Crystal & Symmetry & Method & Result \\
\hline
monoclinic BiSb7Te12(001) & #12 & r2SCAN+rVV10 & surface energy 0.16 J/m2 \\
SrCa3Sn4O12 & Pm & DFT-HSE06 & volume 12.6 Å³/atom \\
beta-GaNaO2 & - & G₀W₀@r2SCAN & calculated excess of the least direct gap over the band gap by G0W0, before the exciton 0.00 eV \\
orthorhombic Pb4Au & #68 & DFT-r2SCAN & formation energy -0.05 eV/atom \\
BaCo2(AsO4)2 & P-3 & PBEsol+DMFT at 600 K with no U on the anions & photon energy at which an insulator's absorption reaches 5 per μm by DMFT 4.0 eV; absorption coefficient at 633 nm by DMFT 0.0 per μm; reflectance at 633 nm by DMFT 8 %; gap of the paramagnet in DMFT's optics 2.7 eV; solar absorptance of an insulator's 200 nm film by DMFT 2 % \\
monoclinic Tm4B6O15 & #15 & DFT-r2SCAN & density 7.09 g/cm³; energy above competing phases 37 meV/atom \\
BiGeTe3 & P-31m & r2SCAN+rVV10 & density 6.48 g/cm³; energy above competing phases -28 meV/atom; cohesive energy 3.01 eV/atom \\
In3AsP2 & Cc & Boltzmann equation in the hybrid HSE06 & ratio of the best direction's lattice thermal conductivity to the worst's at 300 K by the Boltzmann equation in HSE06 1.12; lattice thermal conductivity in its worst direction at 300 K by the Boltzmann equation in HSE06 37.02 W/(m K); mean width of the phonons, as a share of their frequency, in HSE06 at 300 K 0.7 %; mean lattice thermal conductivity in HSE06 at 300 K 38.93 W/(m K) \\